Calculations on a (010)-oriented surface of Al$_3$As$_2$Sb [Pmn2$_1$, no. 31] (12.4 Å film) with HSE yield a mean nearest-neighbour (NN) spacing of 2.482 angstrom, an extent of the slab's atomic coordinates along the surface normal of 10.83 angstrom and a minimum nearest-neighbour distance of 2.426 angstrom.
Calculations on a (110)-oriented surface of Ti$_3$Mo [Imma, no. 74] (6.8 Å film) with GGA-PBEsol yield a mean nearest-neighbour (NN) spacing of 2.606 angstrom, an extent of the slab's atomic coordinates along the surface normal of 4.657 angstrom and a minimum nearest-neighbour distance of 2.568 angstrom.
Calculations on a (110)-oriented surface of V$_2$Rh$_3$ [Immm, no. 71] (4.3 Å film) with r²SCAN yield a mean nearest-neighbour (NN) spacing of 2.373 angstrom, an extent of the slab's atomic coordinates along the surface normal of 2.073 angstrom and a minimum nearest-neighbour distance of 2.343 angstrom.
With r²SCAN, we obtain for a (010)-oriented surface of OsBiSe [P2$_1$/c, no. 14] (6.4 Å film) a mean nearest-neighbour (NN) spacing of 2.514 angstrom, an extent of the slab's atomic coordinates along the surface normal of 5.193 angstrom and a minimum nearest-neighbour distance of 2.380 angstrom.
Calculations on a 2D slab of MnRuSe$_2$ [P$\bar{4}$m2, no. 115] (3 layers) with rVV10 yield a mean nearest-neighbour (NN) spacing of 2.468 angstrom, a separation of the outermost nuclei along the surface normal of 14.54 angstrom and an avg. interlayer spacing of 5.703 angstrom.
With r²SCAN, we obtain for a (110)-oriented surface of Ba$_2$ZnIn [Fm$\bar{3}$m, no. 225] (14.5 Å film) a mean nearest-neighbour (NN) spacing of 3.475 angstrom, an extent of the slab's atomic coordinates along the surface normal of 11.93 angstrom and a minimum nearest-neighbour distance of 3.371 angstrom.
Calculations on a 2D slab of Ge$_2$SnF$_8$ [C2/m, no. 12] (1 layer) with r2SCAN+rVV10 yield a mean nearest-neighbour (NN) spacing of 1.928 angstrom, a separation of the outermost nuclei along the surface normal of 2.757 angstrom, an a-axis length of 7.133 angstrom and a lattice constant b of 9.076 angstrom.
With r²SCAN, we obtain for a (001)-oriented surface of Hf$_3$Ni$_2$Zn$_9$ [Immm, no. 71] (10.9 Å film) a mean nearest-neighbour (NN) spacing of 2.493 angstrom, an extent of the slab's atomic coordinates along the surface normal of 9.417 angstrom and a minimum nearest-neighbour distance of 2.409 angstrom.
With r²SCAN, we obtain for a (100)-oriented surface of SrCuCrAs$_2$ [I$\bar{4}$m2, no. 119] (4.0 Å film) a mean nearest-neighbour (NN) spacing of 2.505 angstrom, an extent of the slab's atomic coordinates along the surface normal of 4.974 angstrom and a minimum nearest-neighbour distance of 2.313 angstrom.
With r²SCAN, we obtain for the (010) surface of Sn5BiSe6 [C2/m] (6.2 Å film) a mean nearest-neighbour (NN) spacing of 2.944 angstrom, an extent of the slab's atomic coordinates along the surface normal of 4.044 angstrom and a minimum nearest-neighbour distance of 2.937 angstrom.
With GGA-PBEsol, we obtain for a (001)-oriented surface of LiGdO$_2$ [Pnma, no. 62] (7.9 Å film) a mean nearest-neighbour (NN) spacing of 2.039 angstrom, an extent of the slab's atomic coordinates along the surface normal of 6.261 angstrom and a minimum nearest-neighbour distance of 1.837 angstrom.
With r²SCAN, we obtain for a (110)-oriented surface of Sn$_3$AsTe$_2$ [I4/mmm, no. 139] (12.1 Å film) a mean nearest-neighbour (NN) spacing of 2.873 angstrom, an extent of the slab's atomic coordinates along the surface normal of 9.566 angstrom and a minimum nearest-neighbour distance of 2.751 angstrom.
Calculations on the (10-10) surface of Cs2ScCoBr6 [P-3m1] (19.7 Å film) with r²SCAN yield a mean nearest-neighbour (NN) spacing of 2.869 angstrom, an extent of the slab's atomic coordinates along the surface normal of 17.66 angstrom and a minimum nearest-neighbour distance of 2.605 angstrom.
With HSE, we obtain for the (100) surface of CsLiCl2 [P4/nmm] (12.1 Å film) a mean nearest-neighbour (NN) spacing of 2.638 angstrom, an extent of the slab's atomic coordinates along the surface normal of 9.924 angstrom and a minimum nearest-neighbour distance of 2.274 angstrom.
Calculations on a 2D slab of HfPtS$_3$Se [Pm, no. 6] (1 layer) with HSE06+D3 yield a mean nearest-neighbour (NN) spacing of 2.426 angstrom, a separation of the outermost nuclei along the surface normal of 3.022 angstrom, an a-axis length of 3.595 angstrom and a lattice constant b of 5.993 angstrom.
With r²SCAN, we obtain for a (100)-oriented surface of CaRh$_2$GaSi [I4mm, no. 107] (4.1 Å film) a mean nearest-neighbour (NN) spacing of 2.471 angstrom, an extent of the slab's atomic coordinates along the surface normal of 2.493 angstrom and a minimum nearest-neighbour distance of 2.293 angstrom.